- loss of F⁻ from gaseous InF2Cl⁻ to give InFCl: ωB97M-V//ωB97X-D3(BJ) (remark: not checked against measurements) dissociation energy at 0 K 3.54 eV
- loss of Cl⁻ from gaseous NbFCl2⁻ to give NbFCl: ωB97M-V//ωB97X-D3(BJ) (remark: not checked against measurements) dissociation energy at 0 K 2.58 eV
- gas-phase dissociation Ru(CO)2(PMe3)⁻ → Ru(CO)(PMe3)⁻ + CO: ωB97M-V//ωB97X-D3(BJ) (remark: not checked against measurements) dissociation energy at 0 K 2.24 eV
- gas-phase dissociation MoCl4(PMe3)⁻ → MoCl3(PMe3) + Cl⁻: ωB97M-V//ωB97X-D3(BJ) (remark: not checked against measurements; a ground state's spin is unsure) dissociation energy at 0 K 2.53 eV
- gas-phase dissociation Mo(NtBu)2(OH)2⁺ → Mo(NtBu)(OH)2⁺ + NtBu: ωB97M-V//ωB97X-D3(BJ) (remark: not checked against measurements) dissociation energy at 0 K 3.53 eV
- the gas-phase dissociation Rh(iPr-amd)(CO)2⁺ → Rh(CO)2⁺ + iPr-amd, iPr-amd: N,N'-diisopropylacetamidinato: ωB97M-V//ωB97X-D3(BJ) (remark: not checked against measurements; a ground state's spin is unsure) dissociation energy at 0 K 4.58 eV
- gas-phase dissociation H2NCH2CH2NH2⁺ → CH2NH2⁺ + CH2NH2, parent molecule: ethylenediamine: ωB97M-V//ωB97X-D3(BJ) (remark: not checked against measurements) dissociation energy at 0 K 1.36 eV
- gas-phase dissociation AlMe3(py)⁺ → AlMe2(py) + CH3⁺, py: pyridine: ωB97M-V//ωB97X-D3(BJ) (remark: not checked against measurements) dissociation energy at 0 K 5.30 eV